Computed values

* C12H18Cl2N2O2 in P-1: r²SCAN + spin-orbit coupling energy separation of the spin-split valence bands 0.00 meV, valence-band spin-splitting strength α_v 0.00 eV Å, spin splitting of the conduction band 0.00 meV, k-linear conduction-band spin-splitting coefficient 0.00 eV Å